Computed values

crystal, system, functional, remark, valence band maximum relative to the vacuum above (at 0.08 of the way from Γ to K) [eV], share of the valence band maximum on layer 1 from the bottom [%], share of the valence band maximum on layer 2 from the bottom [%], conduction band minimum relative to the vacuum above (at Γ) [eV], share of the conduction band minimum on layer 1 from the bottom [%], share of the conduction band minimum on layer 2 from the bottom [%]
antiparallel bilayer of Bi2Se3 in AbCaB CbAcB stacking, "sites labeled bottom to top, uppercase for anions and lowercase for cations", r2SCAN+rVV10, not checked against measurements, -5.891, 48, 52, -5.009, 55, 45